Simulation summary

According to rVV10, C8H4N2 (P21/c) (at 2 GPa) has a calculated band gap Eg of 2.8 eV.

At the HSE06 level, CrF6 (R-3) (at 2 GPa) shows a calculated direct gap Eg,dir of 3.167 eV.